DFT results

AlAu3O6 [P-1] was studied in DFT (PBEsol) (remark: doubtful: it relaxed to a cell whose proportions differ from the given one's by over 8%), where its CBM effective mass equals 1.23 m_e.
Within DFT (r2SCAN), Rb3FeO4 [I4/mmm] (remark: doubtful) is found to have a CBM effective mass of 2.55 m_e.
Within HSE06+D3, C10H4F2O2S [Pnma] (under 1.5 GPa) is found to have a CBM effective mass of 2.24 m_e.
Within DFT (r2SCAN), RuAgF6 [R-3] (-2.4% strain applied along the [0001] axis) (remark: doubtful) is found to have a CBM effective mass of 1.88 m_e.
Xe [P63/mmc] (under 2 GPa) was studied in PBEsol+D3(BJ), where its CBM effective mass equals 0.30 m_e.
Cs2GeCl2At2 [I4/mmm] (on the lattice of Cs2SnCl2At2) was studied in DFT (PBEsol), where its CBM effective mass equals 0.32 m_e.
1T-Sc2CCl2 was studied in HISS, where its CBM effective mass equals 0.56 m_e.
2H-YCuO2 [P63/mmc] (-2.4% biaxial strain in the (10-10) plane) was studied in DFT (PBEsol), where its CBM effective mass equals 0.68 m_e.
RbCuF6 [R-3m] was studied in DFT-LDA (remark: doubtful), where its CBM effective mass equals 3.42 m_e.
Within DFT (PBEsol), ordered Ba0.5Sr0.25Ca0.25Se0.75S0.25 [P1] is found to have a CBM effective mass of 0.39 m_e.
Within DFT (r2SCAN), BaIn2O4 [P21/m] ((100) plane strained biaxially by +1.6%) is found to have a CBM effective mass of 0.33 m_e.
Within DFT (PBEsol), Al3N2As [Cmc21] ((001) plane strained biaxially by +2.25%) is found to have a CBM effective mass of 0.32 m_e.
C4H12CdI2N4Se4 [Fdd2] was studied in rVV10 (remark: doubtful), where its CBM effective mass equals 7.43 m_e.
Within DFT (PBEsol), ordered Hf0.5Ti0.5O2 [P-421m] ((001) plane strained biaxially by -0.5%) (remark: doubtful) is found to have a CBM effective mass of 4.18 m_e.
LiNCO [R3m] was studied in mBJ, where its CBM effective mass equals 0.72 m_e.
Within DFT (r2SCAN), InGa2Sc3N6 [Amm2] is found to have a CBM effective mass of 0.13 m_e.